First-principles data

- Cl2H8N4Zn (space group C2/m): HSE06 theoretical band gap 6.28 eV
- Ag2GeSe3TeZn (space group Cm): r2SCAN theoretical band gap 0.00 eV
- Bi4CuPd3Sr2 (space group P-4m2), -2.4% uniaxial strain along [100]: HSE06 theoretical band gap 0.00 eV
- Zr5CdPb3 (space group P63/mcm): HSE06 theoretical band gap 0.00 eV
- Al2INaS3 (space group Cm): DD-RSH-CAM theoretical band gap 4.49 eV
- C8H8ClNO6 (space group P-1), at 4 GPa: HSE06+D3 theoretical band gap 3.29 eV
- CdHgSe2 (space group I-42d): B1WC theoretical band gap 0.60 eV
- Au4Zr (space group I4/m), +2% biaxial strain in the (001) plane: MS-B86bl theoretical band gap 0.00 eV
- La3O (space group P6_322), on the lattice of Y3O: HSE06 theoretical band gap 0.00 eV
- Ag2AuRbSe2 (space group C2/m): HISS+SOC theoretical band gap 2.56 eV
- Ni3GeSi2 (space group Pmm2), +4.5% shear strain between [001] and [100]: r2SCAN theoretical band gap 0.00 eV
- TaMoRu3Co3 (space group P-4m2): rVV10 theoretical band gap 0.00 eV
- CuNa5O2Te (space group P4/mmm), +1.2% shear strain between [100] and [001]: DD-r2SCANH theoretical band gap 3.65 eV
- In6WO12 (space group R-3), +3.6% shear strain between [1-100] and [0001]: mBJ (remark: doubtful: the k-points may have missed a band edge, or a crossing of bands) theoretical band gap 3.97 eV
- Ga5N3Sb2 (space group R3m): PBEsol theoretical band gap 0.00 eV
- Al2LaO6Sc (space group P-3m1): optB88-vdW theoretical band gap 3.52 eV
- BeBiNa (space group P4/nmm): MS2 theoretical band gap 0.33 eV
- Se4TeZn (space group P2/c): HSE06 theoretical band gap 0.00 eV
- Cu5V (space group Cmmm): r2SCAN theoretical band gap 0.00 eV
- Cu4SSc4Se7 (space group Imm2), on the lattice of Cu4In4Se7S: HSE06 theoretical band gap 2.19 eV
- SiGe (space group P-6m2), +1.5% biaxial strain in the (10-10) plane: HSE06 theoretical band gap 0.94 eV; vs expt.: Si0.5Ge0.5 (alloy, amorphous): optical gap = 1.43 eV (film, hydrogenated a-Si,Ge:H, about 50 at.% Ge, magnetron sputtered, Tauc plot)
- MoS8Sn2W (space group P3m1), -1% uniaxial strain along [1-100]: r2SCAN0 (remark: doubtful: the step to a band edge, which was taken from another method's bands, may not hold here) theoretical band gap 1.09 eV
- Ba2Cl2PTl (space group P-6m2), +3% biaxial strain in the (0001) plane: PBEsol theoretical band gap 0.42 eV
- PbSe2Sn (space group Amm2), -1% uniaxial strain along [010]: r2SCAN theoretical band gap 0.53 eV